Mg<sub>2</sub>AgAuIn<sub>2</sub>Te<sub>6</sub> (space group P1) by TPSSh → calculated electronic band gap 0.9 eV
CaCo<sub>4</sub>In<sub>6</sub>(100) slab (space group I-42m), thickness t = 9.9 Å by hybrid DFT (HSE06) → calculated electronic band gap 0.0 eV
CdZn2S3 (space group Cc), (010) surface, 11.7 Å film by DFT (r2SCAN) → calculated electronic band gap 2.5 eV
Ca<sub>2</sub>BiS(11-20) slab (space group R-3m), thickness t = 4.0 Å by hybrid DFT (HSE06) (remark: doubtful) → calculated electronic band gap 0.7 eV
AgCuO<sub>2</sub>(001) slab (space group P2<sub>1</sub>/c), thickness t = 12.0 Å by DFT (LDA) → calculated electronic band gap 0.0 eV
MgAgInTe3 (space group P1) by GW (G₀W₀@r²SCAN) → calculated electronic band gap 1.3 eV
AlGeO<sub>3</sub>(10-10) slab (space group P-31m), thickness t = 8.4 Å by DFT-PBEsol → calculated electronic band gap 3.0 eV
La<sub>5</sub>IrGa<sub>2</sub>(010) slab (space group Pbam), thickness t = 6.0 Å by DFT-PBEsol → calculated electronic band gap 0.0 eV
(0 0 1) Br4Cl2IrK2 surface (space group C2/m), 11.7 Å thin film by MGGAC → calculated electronic band gap 0.3 eV
TaAuAl (space group P4/nmm) by hybrid DFT (HSE06) → calculated electronic band gap 0.0 eV
Ag<sub>2</sub>CuAl<sub>4</sub>(010) slab (space group Imm2), thickness t = 9.6 Å by r²SCAN+D3(BJ) → calculated electronic band gap 0.0 eV
VSnS<sub>2</sub>Se<sub>2</sub> (space group Pm), ultrathin sheet, 2-layer by rev-vdW-DF2 → calculated electronic band gap 0.0 eV
Cu<sub>2</sub>MoSe<sub>4</sub> (space group I-42m), ultrathin sheet, thickness 1 layer by HSE12s (remark: doubtful: the run may have ended in a false, metastable or unconverged electronic or spin state) → calculated electronic band gap 1.6 eV
Ni<sub>6</sub>AuZn<sub>5</sub> (space group P2/m) by HSE12 → calculated electronic band gap 0.0 eV
Ta4Nb4Mo (space group I4/mmm), (110) surface, 13.8 Å film by DFT (r2SCAN) → calculated electronic band gap 0.0 eV
La2Au (space group Pnma), (001) surface, 4.7 Å film by r²SCAN+SOC → calculated electronic band gap 0.0 eV
Pt<sub>2</sub>CuZn(11-20) slab (space group R-3m), thickness t = 4.1 Å by hybrid DFT (HSE06) → calculated electronic band gap 0.0 eV
Ba2AuSe (space group Cmcm) by HISS → calculated electronic band gap 0.0 eV
calcium manganese chloride CaMnCl6 (space group C2), sheet, layer number N = 1 by HISS → calculated electronic band gap 3.0 eV
BaThSb<sub>2</sub> (space group R-3m) by HISS → calculated electronic band gap 0.4 eV
Zr<sub>3</sub>SiN(100) slab (space group Cmcm), thickness t = 3.4 Å by HSEsol → calculated electronic band gap 0.0 eV
AuAgSb (space group F-43m) by r²SCAN+SOC → calculated electronic band gap 0.0 eV
TiAgIn, (11-20) film, about 9 Å thick by HSE12s → calculated electronic band gap 0.0 eV
In<sub>4</sub>Bi(001) slab (space group C2/m), thickness t = 5.5 Å by hybrid DFT (HSE06) → calculated electronic band gap 0.0 eV
PdPtGe(100) slab (space group P4/nmm), thickness t = 9.6 Å by hybrid DFT (HSE06) → calculated electronic band gap 0.0 eV
LuPtP(11-20) slab (space group P-6m2), thickness t = 6.1 Å by HSE12s+SOC → calculated electronic band gap 0.0 eV
Li<sub>2</sub>TeCl<sub>6</sub> (space group P-31m) by HISS+SOC → calculated electronic band gap 3.5 eV
MgSO4 (space group I41/amd), (110) surface, 11.6 Å film by r²SCAN+rVV10 → calculated electronic band gap 6.0 eV
TiCl<sub>2</sub> (space group R3m), ultrathin sheet, thickness 1 layer by HSE06+D3(BJ) → calculated electronic band gap 1.4 eV
Sc4TiSb5, (001) film, about 14 Å thick ({100} on the underlying cubic axes), with Y for the outermost Sc by hybrid DFT (HSE06) → calculated electronic band gap 0.0 eV
ZrGa<sub>2</sub>Al<sub>3</sub>(001) slab (space group C2/c), thickness t = 15.6 Å by DFT (r2SCAN) → calculated electronic band gap 0.0 eV
InAlS2 (space group Ima2) by hybrid DFT (HSE06) → calculated electronic band gap 1.8 eV